MGGAC gives orthorhombic HfSn₂GeO₈ (Cmm2) a theoretical band gap of 3.05 eV.